Calculated properties

Within PBEsol on HSE06 geometries, a magnesium-on-indium substitution adjacent to the indium vacancy in bixbyite In2O3 (charge 0, spin 1, on the In site with 6 O at a mean 2.18 Å and the In site with 6 O at a mean 2.19 Å, about C1 symmetry, nucleus: In with 5 O at 2.09 to 2.16 Å, 3.71 Å from the atom with the most spin) is found to have a CQ(¹¹⁵In) of 243 MHz and a spin density integrated over the atom's Voronoi cell of 0.003 electrons. A manganese-on-gallium substitution in ZnGaInO4 (space group P2/m) (Ga and Zn ordered in rows, charge 0, spin 2, about Cs symmetry, nucleus: In with 6 O at 2.15 to 2.27 Å, 3.66 Å from the atom with the most spin) was studied in PBEsol on HSE06 geometries, where its CQ(¹¹⁵In) equals 210 MHz and its spin density integrated over the atom's Voronoi cell equals 0.004 electrons. Within HSE06, In on Al's site in α-Al2O3 (space group R-3c) (charge -1, spin 1/2, about C3 symmetry, nucleus: In with 6 O at 2.10 to 2.34 Å, part of the defect and with the most spin) (remark: this charge is never the stable one) is found to have a CQ(¹¹⁵In) of 154 MHz, a η_EFG of 0.00, a spin density integrated over the atom's Voronoi cell of 0.403 electrons, a PAW-sphere s spin population of the atom of 0.355 electrons, a p-projected spin magnetization within the atom's PAW sphere of 0.021 electrons and a d-projected spin magnetization within the atom's PAW sphere of 0.005 electrons.